Computed values

optPBE-vdW predicts that the (100) surface of Cu8Se (I4/mmm) (7.8 Å film) (remark: doubtful: it includes the strain energy of another functional's geometry) has a surface energy σ of 0.92 J/m2.

PET-MAD-S 1.6 (machine-learned potential) gives the (101) surface of Y5CuGa4 (P4/mmm) (10.2 Å film) a surface energy σ of 1.26 J/m2.